First-principles data

[PBEsol ΔSCF on r²SCAN+rVV10 geometries] amorphous InGaZnO4 with 6.9 OH per nm², Zr atom (in Cl2HOZr; bonded to O and 2 Cl, and to 2 O of the surface) of the adsorbed product of the step O-ZrCl3* + H2O → O-ZrCl2(OH)* + HCl (earlier: ZrCl4 binds at O-H and loses Cl as HCl), coverage 0.86 per nm² (remark: its lab check passed, but had no case like this; one small patch, and a learned potential made the glass; the surface is metastable, as it has a lower form; its calibration, in a metal, may not carry over; the product may have lower forms; less sure for a transition metal in a compound): E_B(Zr 3d5/2) (adsorbate-free surface E_vac = 0, calibrated to one experimental line) = 185.91 eV
[r²SCAN ΔSCF on r²SCAN+rVV10 geometries] bare monoclinic-phase ZrO2 (-111) substrate, surface Zr atom (bonded to 6 O, and to O of the adsorbate; 1.3 Å below the adsorbate-free surface's top heavy atom; one of 2 alike) beside reacted acetic acid (split into C2H3O2 (on Zr) and H (on O)), surface coverage 0.75 nm⁻² (remark: its lab check passed, but had no case like this; its calibration, in a metal, may not carry over; other products may be lower; less sure for a transition metal in a compound): E_B(Zr 3d5/2) (adsorbate-free surface E_vac = 0, calibrated to one experimental line) = 186.82 eV
[r²SCAN ΔSCF on r²SCAN+rVV10 geometries] α-cristobalite SiO2(101) with 4.9 F per nm², Zr atom (bonded to 4 Cl, and to F of the surface) of intact adsorbed ZrCl4, coverage 0.61 per nm² (remark: its lab check passed, but had no case like this; its calibration, in a metal, may not carry over; less sure for a transition metal in a compound): E_B(Zr 3d5/2) (adsorbate-free surface E_vac = 0, calibrated to one experimental line) = 188.77 eV
[r²SCAN ΔSCF on r²SCAN+rVV10 geometries] amorphous Si3N4 surface with 4.3 NH2 and 4.3 NH groups per nm², Zr atom (bonded to 4 Cl, and to 2 N of the surface) of intact adsorbed ZrCl4, surface coverage 0.86 nm⁻² (remark: its lab check passed, but had no case like this; one small patch, and a learned potential made the glass; the surface is metastable, as it has a lower form; its calibration, in a metal, may not carry over; less sure, as electrons probably drifted into a level that the hole pulls down; less sure for a transition metal in a compound): E_B(Zr 3d5/2) (adsorbate-free surface E_vac = 0, calibrated to one experimental line) = 186.22 eV
[r²SCAN ΔSCF on r²SCAN+rVV10 geometries] (NH2 + H)/Si(100)-(2×1) (one pair per dimer, all NH2 on one side of the row), Zr atom (bonded to 4 Cl, and to 2 N of the surface) of intact adsorbed ZrCl4, surface coverage 0.85 nm⁻² (remark: its lab check passed, but had no case like this; its calibration, in a metal, may not carry over; less sure, as electrons probably drifted into a level that the hole pulls down; less sure for a transition metal in a compound): E_B(Zr 3d5/2) (adsorbate-free surface E_vac = 0, calibrated to one experimental line) = 186.28 eV
[PBEsol ΔSCF on r²SCAN+rVV10 geometries] bare RuAl (110) substrate, Zr atom (bonded to 4 Cl, and to Ru of the surface) of intact adsorbed ZrCl4, surface coverage 1.00 nm⁻² (remark: its lab check passed, but had no case like this; its calibration, in a metal, may not carry over; less sure for a transition metal in a compound): Zr 3d5/2 binding energy (referenced to the Fermi level, calibrated to one measured line) = 180.04 eV
[PBEsol ΔSCF on r²SCAN+rVV10 geometries] pristine rhodium (111) substrate, Zr atom (bonded to 3 N and 5 C) of intact adsorbed ZrCp(NMe2)3, surface coverage 1.01 nm⁻² (remark: its lab check passed, but had no case like this; its calibration, in a metal, may not carry over; less sure for a transition metal in a compound): Zr 3d5/2 binding energy (referenced to the Fermi level, calibrated to one measured line) = 180.33 eV
[RPBE ΔSCF on r²SCAN+rVV10 geometries] pristine iridium (111) substrate, Zr atom (bonded to 3 N and 5 C) of intact adsorbed ZrCp(NMe2)3, surface coverage 0.98 nm⁻² (remark: its lab check passed, but had no case like this; its calibration, in a metal, may not carry over; at best metastable, as a reacted form is lower; less sure for a transition metal in a compound): Zr 3d5/2 binding energy (referenced to the Fermi level, calibrated to one measured line) = 180.51 eV